Simulation summary

Formula	Symmetry	Functional	Minimum direct G0W0 band gap (HSE06 starting point) [eV]	G0W0 offset of the lowest direct gap above the band gap (HSE06 starting point) [eV]	lab value
CuAu-ordered InGaP2	P-4m2	G₀W₀@HSE06	1.99	0.00	Ga0.5In0.5P (alloy, F-43m): band gap = 1.9 eV (298 K, direct, random alloy (disordered Ga/In))
W2BaTeO9	P21	G₀W₀@HSE06	5.73	0.14	-